Crystal	Space group	Method	Result
In3AsSb2	Cm	DFT (PBEsol)	smallest first-neighbour distance of indium 2.810 angstrom; maximum first-shell bond length around indium 3.778 angstrom
Sn2SeTe	Pmn21	evGW0@PBEsol	theoretical bandgap 0.7 eV